When an O atom (bonded to 2 In, 1 Ga and 1 Zn at 1.88 to 2.62 Å) in amorphous InGaZnO_x (In/Ga/Zn molar ratio 3/2/1) (defect-free, quenched sample 4) is calculated with r2SCAN with semicore states (remark: such values missed their lab check; a learned potential made the glass), the quadrupole coupling C_Q of ¹⁷O is 3.20 MHz. When a C atom (bonded to 2 H, N and C; one of 4 alike) of intact adsorbed Hf(NEtMe)4 on adsorbate-free Al (111) facet (coverage 0.69 per nm²) is calculated with r2SCAN+rVV10, the shortest bond length C-H is 1.09 Å, the longest bond length C-H is 1.10 Å, the bond length C-N is 1.49 Å, the bond length C-C is 1.52 Å and the height above the adsorbate-free surface's top heavy atom is 3.4 Å. When an O atom (bonded to 1 Ga and 2 Zn; 2.65 Å from the defect) at an O vacancy holding one H (charge +1; as H on metal; the missing O was bonded to 2 In and 2 Zn; nearest metals In at 1.9 Å, Zn at 2.0 Å, Zn at 2.2 Å, In at 3.0 Å and Ga at 3.0 Å) in amorphous In-Ga-Zn oxide (In:Ga:Zn = 1:1:4) is calculated with HSE06 on r2SCAN geometries (remark: such values missed their lab check; a learned potential made the glass), the quadrupole coupling C_Q of ¹⁷O is 4.58 MHz. When O out-diffusion at Sc-terminated ScSi(010) (axes c < a < b, the most weakly bound atom of an adsorbed layer of 5.2 O atoms/nm² (3 per cell), with the others left on the surface, from its most stable site 2.15 to 4.3 Å deep to that up to 2.15 Å deep) is calculated with rev-vdW-DF2 + harmonic transition-state theory (remark: not checked against measurements; metastable, as a structure with a displaced host atom lies lower; rough, as the saddle is mainly a motion of other atoms; the saddle leads to a state with a displaced host atom), the log10 of the rate constant in s⁻¹ (200 °C) is 4.2, the log10 of the rate constant in s⁻¹ (300 °C) is 5.8 and the log10 of the rate constant in s⁻¹ (400 °C) is 6.8. We ran PBEsol on HSE06 geometries on the Sr-H pair (Sr_Hf–Hᵢ) in HfZrO₄ (Pc, no. 7) (polar orthorhombic phase, Hf and Zr in alternate (001) planes, charge 0, spin 1/2, about C1 symmetry, nucleus: Sr with 8 O at 2.30 to 3.03 Å and 1 H at 2.81 Å, part of the defect, 2.32 Å from the atom with the most spin) (remark: this charge is never the stable one) and found that its quadrupole coupling eQVzz/h of ⁸⁷Sr is -46.6 MHz and its net spin on the atom (in its Voronoi cell) is 0.022 electrons. We ran r2SCAN on CdTe (F4̄3m, no. 216) (in uniaxial strain normal to (111), lateral lattice held) and found that its distance between the Cd-Te neighbours that the load stretches most (at 0% tensile strain) is 2.838 Å, its distance between the Cd-Te neighbours that the load stretches most (at 1.2% tensile strain) is 2.854 Å, its distance between the Cd-Te neighbours that the load stretches most (at 3% tensile strain) is 2.883 Å, its distance between the Cd-Te neighbours that the load stretches most (at 6% tensile strain) is 2.939 Å, its distance between the Cd-Te neighbours that the load stretches most (at 9% tensile strain) is 3.009 Å and its distance between the Cd-Te neighbours that the load stretches most (at 12% tensile strain) is 3.110 Å. We ran r2SCAN+rVV10 on the reaction Si-O + NH3 → Si-NH2 + H-O of one molecule with one Si-O bond in densified SiO₂ glass (at one 1.64 Å bond picked for a low transition state, with the attacked Si bonded to 4 O, and the leaving O to 2 Si at an angle of 122° to the bond, at the transition state) (remark: the glass is a bond-switching model) and found that its Bader charge of the attacked Si is 3.21 e, its Bader charge of the leaving O is -1.51 e, its Bader charge of the molecule's N is -1.55 e and its Bader charge of the transferred H is 0.58 e. We ran ωB97M-V//ωB97X-D3(BJ) on the gas-phase dissociative electron attachment e⁻ + SbCl3(PMe3) → SbCl2(PMe3) + Cl⁻ (remark: not checked against measurements) and found that its thermochemical threshold energy at 0 K is -0.30 eV. We ran r2SCAN on wurtzite ZnO with Na on 8.33% of the cation sites and B on 8.33% of the cation sites (stress-free, one quasi-random Zn40Na4B4O48 cell) (remark: not checked against measurements) and found that its longitudinal sound speed along c at open circuit is 6.16 km/s. When substitutional Ga on an Hf site near the amorphous HfO₂/amorphous InGa₃Zn₂O₈ interface (1.5 Å into the amorphous HfO2 from interface 2, at a site bonded to 6 O) is calculated with r2SCAN (remark: one site in one model; a metastable level in HSE06; includes a wider rearrangement of the stack; involves a charge at which the stack's own anions bond to each other; the same calculation in HSE06 missed its lab check), the transition level above valence band of amorphous InGa3Zn2O8 (+1/0) is 0.31 eV. We ran r2SCAN+rVV10 on a bilayer of WSiGeN4 (N-Ge-N-W-N-Si-N from the bottom) on WSiGeN4 (N-Si-N-W-N-Ge-N from the bottom) in AbBcBbA CbBaBbC stacking (sites lettered from the bottom, anions in capitals) (remark: not checked against measurements) and found that its valence band maximum relative to the vacuum above (at Γ) is -4.948 eV, its share of the valence band maximum on layer 1 from the bottom is 50 %, its share of the valence band maximum on layer 2 from the bottom is 50 %, its conduction band minimum relative to the vacuum above (at K) is -3.245 eV, its share of the conduction band minimum on layer 1 from the bottom is 50 % and its share of the conduction band minimum on layer 2 from the bottom is 50 %. When the vapor-phase conversion of InCl₃ to In((CH₃)₃CNH)Cl₂ by protonolysis with (CH₃)₃CNH₂ (byproduct HCl) is calculated with collision-limit rate theory on ωB97M-V//ωB97X-D3(BJ) (remark: this method missed its lab check on rates; no saddle was found, and the real rate may be far lower; the pair may be trapped as a complex), the log10 of an upper bound on the reaction probability per collision (100 °C, high-pressure limit) is -12.1, the log10 of an upper bound on the reaction probability per collision (200 °C, high-pressure limit) is -9.8, the log10 of an upper bound on the reaction probability per collision (300 °C, high-pressure limit) is -8.2 and the log10 of an upper bound on the reaction probability per collision (400 °C, high-pressure limit) is -7.2.